{"compound": "H-covered InP(001), 2×2 reconstructed", "system": "reaction CH3(g) + H* → CH4(g) (abstraction by a radical) at a surface P atom, one H per dimer, 1.39 nm² cell", "method": "r2SCAN+rVV10", "zero-point energy correction to the activation energy from the adsorbed state [eV]": 0.00, "zero-point correction to E_TS, with the separated reactants as the zero of energy [eV]": 0.04, "ZPE(adsorbed state before reaction) − ZPE(separated reactants) [eV]": 0.04, "zero-point vibrational energy (ZPVE) correction to the reaction energy between separated reactants and separated products [eV]": 0.17}
{"compound": "Mg/Si co-doped zinc-blende GaN (4.17% Mg and 4.17% Si, as fractions of cation sites)", "system": "fully relaxed, single Ga44Mg2Si2N48 SQS", "method": "r2SCAN+rVV10", "remark": "not checked against measurements", "energy relative to the wurtzite-type (B4) structure [meV per formula unit]": 21.2}
{"compound": "gaseous BeMe", "system": "name: methylberyllium", "method": "ωB97X-D3(BJ)", "Be partial atomic charge (Hirshfeld) [e]": 0.21, "charge on the methyl ligand from Hirshfeld population analysis [e]": -0.21, "Hirshfeld spin population on the Be atom": 0.91, "methyl Hirshfeld spin population": 0.10}
{"compound": "amorphous In-Ga-Zn oxide (In:Ga:Zn = 10:1:1)", "system": "hydroxyl's O at interstitial H (charge -1; with two electrons trapped on metals)", "method": "LAK on r2SCAN geometries", "remark": "such values missed their lab check; a learned potential made the glass; most sites may ionize in a larger cell; some sites aren't minima in HSE06; most sites include a lasting rearrangement of the glass; most sites are probably less stable than at charge +1", "size of the quadrupole coupling C_Q of ¹⁷O (mean over the 7 sites where it's bonded to 3 In) [MHz]": 5.89}
{"compound": "alpha-quartz SiO2", "space_group": "P3221, no. 154", "system": "B_{Si} center, charge +1, spin 1, about C2 symmetry, nucleus: Si with 4 O at 1.59 to 1.69 Å, 1.69 Å from the atom with the most spin, mean of 2 alike", "method": "HSE06 hybrid DFT", "remark": "a lower, rearranged state exists; HSE06, which gave the structure, may spread the hole too far; the isotropic part lacks core polarization", "²⁹Si A-tensor principal component of least magnitude [MHz]": 10.0, "intermediate-magnitude principal value of the ²⁹Si hyperfine tensor [MHz]": 11.0, "largest-magnitude principal value of the ²⁹Si hyperfine tensor [MHz]": 11.5}
{"compound": "clean Pd(111)", "system": "reaction MoO2Cl2 → MoO2Cl* + Cl* (dissociative adsorption), 1.05 nm² surface cell", "method": "rev-vdW-DF2//r2SCAN+rVV10", "remark": "not checked against measurements; its electronic state is in doubt", "reactant adsorption energy (negative if bound) [eV]": -1.22, "E(product) − E(separated reactants) [eV]": -1.63, "E(product, best site found) − E(separated reactants) [eV]": -1.76}
{"compound": "gaseous Rh(N2)⁻", "system": "singlet, anion of: (dinitrogen)rhodium", "method": "r2SCAN-D4//ωB97X-D3(BJ)", "electronic energy of the triplet state with respect to the singlet state [eV]": 0.35}
{"compound": "N_O in a-InGaZnO4 (cooling rate 270 K/ps)", "method": "DD-PBE0", "remark": "a learned potential made the glass; not checked against measurements, and a related check on crystals missed; a single hole may be bound too weakly", "SD of the (+1/0) CTL over sites [eV]": 0.39, "SD of the (0/-1) CTL over sites [eV]": 0.41, "standard deviation of ε(+1/0) − E_VBM across sites [eV]": 0.39, "standard deviation of ε(0/-1) − E_VBM across sites [eV]": 0.39}
{"compound": "CH3CNHCH2* → CH3CNHCH* + H* on Ru(10-15)", "method": "harmonic transition-state theory on rev-vdW-DF2", "remark": "this method missed its lab check on barriers", "log10 of the forward rate coefficient in s⁻¹ at 200 °C": 9.4, "log10 of the forward rate coefficient in s⁻¹ at 300 °C": 10.1, "log10 of the forward rate coefficient in s⁻¹ at 400 °C": 10.6, "log10 k_b (s⁻¹ per site, unit coverages) at 300 °C": 6.3}
{"compound": "clean Ge(001)-2×1", "system": "neutral Si atom on Ge's site, 1.28 nm² cell", "method": "r2SCAN+rVV10", "remark": "this method missed its lab check", "segregation energy from the ninth to the sixth atomic layer, negative if favourable [eV]": 0.00}
{"compound": "hydroxylated (-111) surface of monoclinic ZrO2 with 4.5 bridging OH groups per nm²", "system": "I atom (bonded to 2 Zr of the surface) of reacted SiH2I2 (split into SiH2 (on O and Zr), I (on Zr) and I (with no bond to the surface)), 0.75 nm⁻² coverage", "method": "r2SCAN ΔSCF on r2SCAN+rVV10 geometries", "remark": "not checked against measurements; other products may be lower", "I 3d5/2 core-level shift with respect to Si-bound I in gaseous SiH2I2 [eV]": -3.17, "ΔBE_initial(I 3d5/2) vs. I bonded to Si in SiH2I2(g) [eV]": -1.63, "I 3d5/2 core-level shift minus its initial-state part, relative to I bonded to Si in gas-phase SiH2I2 [eV]": -1.54}
{"compound": "gaseous B(CO)", "system": "name: carbonylboron", "method": "ωB97M-V without VV10//ωB97X-D3(BJ)", "total dipole moment [D]": 0.98}
{"compound": "wurtzite ZnO", "space_group": "P63mc", "system": "N on O's site next to a vacancy of Zn, charge +1, spin 1, about C1 symmetry, nucleus: O with 1 N at 1.24 Å, part of the defect, 1.24 Å from the atom with the most spin", "method": "DD-PBE0 on HSE06 geometries", "isotropic part of the ¹⁷O hyperfine tensor [MHz]": -34.5, "A_dip(¹⁷O) (A∥ = A_iso + 2A_dip) [MHz]": 39.6, "C_Q(¹⁷O) [MHz]": -5.79, "spin density integrated over the atom's Voronoi cell [electrons]": 0.856}
{"compound": "one Co atom on a perfect, vacancy-free 1T-PtSe2 ML sheet (freestanding)", "system": "adsorption minimum, periodically repeated 48-atom sheet", "method": "HSE06+rVV10 on r2SCAN+rVV10 geometries", "remark": "the spin state depends on the k-mesh", "ε_HOMO relative to E_vac on the atom's side [eV]": -4.66, "E_LUMO − E_vac (atom side) [eV]": -4.23}
{"compound": "cell of 16 MgO formula units in the NaCl structure with 1 Be substituting for Mg", "system": "single-domain R3m film, (001) orientation, biaxial strain of 0%, a ≤ b in pseudocubic notation, fixed cell at 0 K", "method": "DFT (PBEsol)", "remark": "the same calculation in r2SCAN+rVV10 missed its lab check; r2SCAN+rVV10 misses the rise in permittivity seen in real (Be,Mg)O films", "mean static dielectric constant ε_0": 10.5, "static ε_r perpendicular to the film surface": 10.5, "static dielectric constant along a": 10.5, "static ε_r along b": 10.5, "c-axis static κ": 10.5}
{"compound": "fluorinated bixbyite In2O3(111), with 10.1 F per nm²", "system": "surface In atom (bonded to 2 F and 4 O; 2.1 Å below the surface's top heavy atom; one of 7 alike)", "method": "HSE06 ΔSCF on r2SCAN+rVV10 geometries", "remark": "its lab check passed, but had no case like this; one of several forms of this termination", "In 3d5/2 BE shift from the substrate signal [eV]": 0.66}